Q: What does hybrid DFT (HSE06) give for FrLuS2 in #194?
A: The calculated electronic band gap is 2.98 eV.

Task: estimate the TASK result for Rb4AuCl3 in #65.
Answer: calculated electronic band gap 5.40 eV

Q: What does hybrid DFT (HSE06) give for Hg2SiSe3S in #1?
A: The calculated electronic band gap is 1.68 eV.

Q: What does hybrid DFT (HSE06) give for 3R-AgInO2 (under uniaxial strain of +2.4% in the [1-100] direction, other dimensions fixed)?
A: The calculated electronic band gap is 1.56 eV.
In experiments on unstrained AgInO2 (α, delafossite, R-3m), the band gap is 1.9 eV.

Task: estimate the hybrid DFT (HSE06) result for CdBi2Te2Se2 in #5.
Answer: calculated electronic band gap 0.75 eV

Q: What does DFT (PBEsol) give for Hf2Ti2As in #164?
A: The calculated electronic band gap is 0.00 eV.

Task: estimate the r2SCAN+D3(BJ) result for HfMoGe in #62 (+1.5% uniaxial strain parallel to [010]).
Answer: calculated electronic band gap 0.00 eV

Task: estimate the hybrid DFT (HSE06) result for ZnSc2ZrN4 in I-4.
Answer: calculated electronic band gap 3.75 eV